Simulation summary

formula & space group & case & method & remark & result \\
\hline
wurtzite beryllium monoxide & - & B_Be defect, charge -1, atom: B with 3 O at 1.53 to 1.56 Å and 2 Be at 1.84 to 1.85 Å, part of the defect & HSE06 ΔSCF on r2SCAN geometries & such values missed their lab check, which had only other elements & B 1s core-level binding energy shift relative to substitutional B on the Be site in charge state +1 -4.74 eV \\
α-cristobalite SiO2(101) with 2.4 OSiMe3 and 2.4 OH per nm² & - & B atom (bonded to 3 H, and to O of the surface) of intact adsorbed BH3, coverage 0.61 per nm² & PBEsol ΔSCF on r2SCAN+rVV10 geometries & not checked against measurements; one of several forms of this termination; at best metastable, as a reacted form is lower & B 1s XPS peak shift in binding energy, referenced to B with 3 bonded H neighbours in BH₃ vapour -4.02 eV \\
bare monoclinic ZrO2(-111) & - & B atom (bonded to 3 F, and to O of the surface) of intact adsorbed BF3, coverage 0.75 per nm² & PBEsol ΔSCF on r2SCAN+rVV10 geometries & not checked against measurements & B 1s XPS peak shift in binding energy, referenced to B with 3 bonded F neighbours in BF₃ vapour -3.86 eV \\
boron nitride & F4̄3m, cubic & Be_B-C_N associate, charge 0, atom: B with 1 C at 1.55 Å and 3 N at 1.55 to 1.61 Å, 1.5 Å from the defect & HSE06 ΔSCF on r2SCAN geometries & such values missed their lab check, which had only other elements & B 1s XPS chemical shift relative to the defect-free host -0.73 eV \\
fluorinated monoclinic HfO2(001), with 7.6 bridging F per nm² & - & B atom (bonded to 4 H and B; 2.5 Å above the adsorbate-free surface's top heavy atom) of intact adsorbed B2H6, coverage 0.95 per nm² & HSE06 ΔSCF on r2SCAN+rVV10 geometries & not checked against measurements; one of several forms of this termination; the surface is metastable, as it has a lower form; at best metastable, as a reacted form is lower & ΔBE(B 1s) vs. B bonded to 4 H and B in B₂H₆(g) -0.63 eV \\
magnesium monoxide & Fm3̄m, cubic & B_Mg-Li_Mg associate, charge 0, atom: B with 3 O at 1.40 to 1.43 Å, 2 Mg at 2.41 Å and 1 Li at 2.43 Å, part of the defect & PBEsol ΔSCF on r2SCAN geometries & such values missed their lab check, which had only other elements & B 1s core-level binding energy shift relative to substitutional B on the Mg site in charge state +1 -0.61 eV \\